Simulation summary

r2SCAN meta-GGA gives CaIrInGa (space group No. 12) an electric field gradient V<sub>zz</sub> at Ir of -9.20 ×10²¹ V/m² and an Ir-site field-gradient asymmetry parameter of 0.76.

r2SCAN meta-GGA predicts that Sc5Rh6Au (space group Immm) has an electric field gradient V<sub>zz</sub> at Au of 3.70 ×10²¹ V/m², an Au-site field-gradient asymmetry parameter of 0.51, a magnitude of C<sub>Q</sub>(Au) of 49.0 MHz and a frequency of the uppermost Au NQR line of 25.5 MHz.

r2SCAN meta-GGA predicts that Pd<sub>3</sub>Au<sub>2</sub>Bi<sub>2</sub> (space group No. 12) has an electric field gradient V<sub>zz</sub> at Au of -10.6 ×10²¹ V/m², an Au-site field-gradient asymmetry parameter of 0.71, a magnitude of C<sub>Q</sub>(Au) of 140 MHz and a frequency of the uppermost Au NQR line of 75.5 MHz.

r2SCAN meta-GGA gives CaScAu<sub>2</sub>Ga<sub>2</sub> (space group No. 164) an electric field gradient V<sub>zz</sub> at Au of 32.9 ×10²¹ V/m², an Au-site field-gradient asymmetry parameter of 0.00, a magnitude of C<sub>Q</sub>(Au) of 435 MHz and a frequency of the uppermost Au NQR line of 218 MHz.

r2SCAN meta-GGA gives Ni<sub>4</sub>AuGa<sub>3</sub> (space group No. 123) an electric field gradient V<sub>zz</sub> at Au of -9.57 ×10²¹ V/m² and an Au-site field-gradient asymmetry parameter of 0.00.

r2SCAN meta-GGA predicts that SrRhIrGe<sub>2</sub> (space group No. 129) has an electric field gradient V<sub>zz</sub> at Ir of -10.3 ×10²¹ V/m², an Ir-site field-gradient asymmetry parameter of 0.00, a magnitude of C<sub>Q</sub>(Ir) of 204 MHz and a frequency of the uppermost Ir NQR line of 102 MHz.

r2SCAN meta-GGA predicts that CaPt<sub>3</sub>AuB (space group No. 191) has an electric field gradient V<sub>zz</sub> at B of -0.35 ×10²¹ V/m², a magnitude of C<sub>Q</sub>(B) of 0.342 MHz and a frequency of the uppermost B NQR line of 0.171 MHz.

r²SCAN+rVV10 predicts that AuSnAsTe<sub>3</sub> (space group No. 11) has an electric field gradient V<sub>zz</sub> at Au of -12.6 ×10²¹ V/m², an Au-site field-gradient asymmetry parameter of 0.52, a magnitude of C<sub>Q</sub>(Au) of 167 MHz and a frequency of the uppermost Au NQR line of 86.9 MHz.

r2SCAN meta-GGA predicts that IrGaB (space group No. 63) has an electric field gradient V<sub>zz</sub> at Ir of -16.1 ×10²¹ V/m², an Ir-site field-gradient asymmetry parameter of 0.36, a magnitude of C<sub>Q</sub>(Ir) of 318 MHz and a frequency of the uppermost Ir NQR line of 162 MHz.

r2SCAN meta-GGA gives Hf<sub>2</sub>MnCoIr<sub>2</sub>Al<sub>2</sub> (space group No. 115) an electric field gradient V<sub>zz</sub> at Co of 0.20 ×10²¹ V/m², a magnitude of C<sub>Q</sub>(Co) of 2.07 MHz and a frequency of the uppermost Co NQR line of 0.444 MHz.

r2SCAN meta-GGA predicts that Sc4IrPd2 (space group R-3m) has an electric field gradient V<sub>zz</sub> at Ir of 2.10 ×10²¹ V/m², an Ir-site field-gradient asymmetry parameter of 0.00, a magnitude of C<sub>Q</sub>(Ir) of 41.4 MHz and a frequency of the uppermost Ir NQR line of 20.7 MHz.

r²SCAN+U predicts that Li4CrOsO6 (space group C2) has an electric field gradient V<sub>zz</sub> at Os of -2.19 ×10²¹ V/m² and an Os-site field-gradient asymmetry parameter of 0.70.